Computed values

Calculations on 4H-SiC (P63mc) with Be on 6.25% of the C sites (3.0×10²¹ cm⁻³) (periodic array of neutral dopants, site beside 4 Si (quasi-cubic), at the undoped r2SCAN lattice, site symmetry 3m, no spin-orbit coupling) with HSE06 on r²SCAN geometries (remark: not checked against measurements; another form is close in energy, and other methods may prefer it; the valence band edge is ill-defined) yield a computed mean position of the lowest impurity band in the majority spin channel within the gap above E_VBM of 0.29 eV, a computed minimum energy of the lowest spin-majority impurity band in the band gap, measured from the valence band maximum of -0.61 eV, a computed E_IB,top − E_VBM for the lowest majority-spin in-gap impurity band of 0.82 eV, an occupation of the lowest in-gap majority-spin impurity band of 100 %, a Be character of the lowest majority spin in-gap impurity band of 26 % and a beryllium-neighbour weight of the lowest majority-spin impurity band in the gap of 36 %.